First-principles data

KTe (P63/mmc) by HSE06 → total magnetic moment per atom 0.0 μB/atom